- c-Si, substitutional Nb (Nb_Si), charge -1, 2 unpaired electrons: HSE06 (partly with r²SCAN force constants) + T-matrix (remark: not checked against measurements; leaves out scattering by the defect's spin or reorientation; from a small supercell, whose images affect the defect strongly) lowest resonant phonon-scattering frequency (sharp or broad, from the scattering phase shifts) 2.3 THz